According to HSE06+D3(BJ), Te at the I position (Te_I) in AlICl₆ (P2₁) (1/6 substitution) has a computed largest energy gap near the Fermi level of 1.994 eV, a computed highest occupied to lowest unoccupied eigenvalue gap of 1.994 eV, a total spin moment per cell of 1 Bohr magnetons and a largest on-site spin moment of 0.347 Bohr magnetons. At the r2SCAN meta-GGA level, a (11-20) slab of La₃P₂S (P-3m1) (8.4 Å thick) shows an electronic DOS in a window of about ±0.2 eV centered on the Fermi energy of 0.436 states/eV per atom. According to GGA-PBEsol, the (010) surface of Ag2Te3 (Immm) (4.3 Å film) has a computed VBM–CBM gap of 0.00 eV. At the r2SCAN+SOC level, the (10-10) surface of ScPdP (P-62m) (11.3 Å film) shows a computed VBM–CBM gap of 0.00 eV. At the r2SCAN+rVV10 level, the (110) surface of RuNi4Ga5 (P4/mmm) (8.3 Å film) shows an electronic DOS in a window of about ±0.2 eV centered on the Fermi energy of 0.561 states/eV per atom. According to r2SCAN meta-GGA, a (010) slab of Sc₃NO₃ (P2₁/m) (4.7 Å thick) has an electron affinity χ of 2.68 eV. According to r2SCAN meta-GGA, GaCu₇Si₂ (I4/mmm) has an E_f of -0.01 eV/atom. At the r2SCAN meta-GGA level, Na substituting for Cd (site 2 of 2) in Pb4Cd3SeTe6 (P-1) (1 in 6) shows an a of 4.448 Å, a lattice constant b of 7.732 Å, a cell parameter along the c axis of 13.33 Å, an average distance from the dopant site to its 6 nearest neighbors of 3.194 Å and a volumetric strain based on volume per atom of 0.346 %. At the DFT-LDA level, C40 niobium disilicide (remark: doubtful: it includes the strain energy of another functional's geometry) shows an E_f of -0.64 eV/atom. In experiments on it, the formation enthalpy is -138 kJ/mol, or -0.477 eV/atom (298 K). At the r2SCAN+SOC level, W2Ru4IrPt (Amm2) shows an atomic volume of 14.2 Å³ per atom. According to MEAM (force field), PdV₅ (C2/m) (remark: doubtful: it relaxed to a cell whose proportions differ from the given one's by over 8%; without LO-TO splitting) has a highest phonon wavenumber at q = 0 (without LO–TO splitting) of 261 cm-1. According to DFT-LDA, SnAgPd₂ (Fm-3m) has an E_f of -0.41 eV/atom.